{"formula": "Ba2Ag4BiAs3", "sg": "P-4m2", "xc": "optPBE-vdW", "remark": "doubtful", "D(E) averaged from about 0.4 eV below to about 0.4 eV above EF [states/eV per atom]": 0.276}
{"formula": "BaO2F", "sg": "R3m", "case": "S-for-O substitution (4-fold site), 1 of 16 replaced", "xc": "BEEF-vdW", "D(E) averaged from about 0.4 eV below to about 0.4 eV above EF [states/eV per atom]": 0.666}
{"formula": "Fe5Si3", "sg": "P63/mcm", "case": "V substituting for Fe (8-fold site), 1 in 20", "xc": "EV93", "D(E) averaged from about 0.4 eV below to about 0.4 eV above EF [states/eV per atom]": 0.829, "spin polarisation of the electronic states near the Fermi level [%]": -45.88, "total spin magnetic moment of the cell [μB]": 32.58, "max. atomic spin moment ms [μB]": 2.091}
{"formula": "AlB2-type scandium diboride", "case": "Na-for-Sc substitution, 1 of 8 replaced", "xc": "hybrid DFT (HSE06)", "D(E) averaged from about 0.4 eV below to about 0.4 eV above EF [states/eV per atom]": 0.162}
{"formula": "MoRu2Ni", "sg": "P4/mmm", "case": "Au-for-Ru substitution, 1 of 16 replaced", "xc": "hybrid DFT (HSE06)", "D(E) averaged from about 0.4 eV below to about 0.4 eV above EF [states/eV per atom]": 0.515}
{"formula": "Ru2NiCuAl2", "sg": "P4mm", "xc": "DFT (LDA)", "D(E) averaged from about 0.4 eV below to about 0.4 eV above EF [states/eV per atom]": 0.910}
{"formula": "HfRu2In", "sg": "P4/mmm", "case": "neutral vacancy on the Hf sublattice, supercell of 32 atoms", "xc": "AM05", "D(E) averaged from about 0.4 eV below to about 0.4 eV above EF [states/eV per atom]": 0.896}
{"formula": "Y2ScGa2", "sg": "P4/mbm", "xc": "DFT (r2SCAN)", "D(E) averaged from about 0.4 eV below to about 0.4 eV above EF [states/eV per atom]": 0.877}
{"formula": "CrNiN2", "sg": "I-42d", "case": "neutral vacancy on the N sublattice, supercell of 32 atoms", "xc": "DFT (r2SCAN)", "remark": "doubtful", "D(E) averaged from about 0.4 eV below to about 0.4 eV above EF [states/eV per atom]": 0.351, "spin polarisation of the electronic states near the Fermi level [%]": 69.24, "total spin magnetic moment of the cell [μB]": 1.019, "max. atomic spin moment ms [μB]": 1.903}
{"formula": "Ba2MgPtO6", "sg": "Fm-3m", "case": "Zn substituting for Mg, 1 in 4", "xc": "DFT (r2SCAN)", "D(E) averaged from about 0.4 eV below to about 0.4 eV above EF [states/eV per atom]": 0.644}
{"formula": "Mn3Fe3Co2Ni4", "sg": "P4mm", "case": "Pt-for-Ni substitution (site 1 of 4), Pt doping level: 25%", "xc": "AM05", "D(E) averaged from about 0.4 eV below to about 0.4 eV above EF [states/eV per atom]": 1.255, "spin polarisation of the electronic states near the Fermi level [%]": 8.88, "max. atomic spin moment ms [μB]": 2.569}
{"formula": "Hf6TiC5N2", "sg": "Cm", "case": "neutral vacancy on the Hf sublattice (site 4 of 6), supercell of 42 atoms", "xc": "HSE03", "D(E) averaged from about 0.4 eV below to about 0.4 eV above EF [states/eV per atom]": 0.200}